PBEsol gives Ruddlesden-Popper Ca4Hf3O10 (stress-free) (remark: not checked against measurements; the Ruddlesden-Popper cell can't hold tilts that may lower it) an energy relative to 3 perovskite CaHfO3 + 1 rock-salt CaO of 251.4 meV per formula unit.